According to LC-ωPBE-D3(BJ)/SMD//B3LYP-D4, the aqueous reaction Si(NH2)2NH(SiH2NH)2 (ring cluster model of silicon nitride) + HF2⁻ with Si–N cleavage at Si(NH2)2-NH (explicit solvation by 3 further H2O, 1 mol dm⁻³ etchant, by an associative mechanism) (remark: this method missed its lab check; in ωB97M-V/SMD it lies below a neighboring minimum, so is no barrier from that side) has a Gibbs energy ΔG of transition state 2 (transfer of hydrogen) relative to the infinitely separated reactants at 25 °C of 36.6 kJ/mol and a TS3 free energy referenced to the free reactants (H transfer, 25 °C) of 38.7 kJ/mol.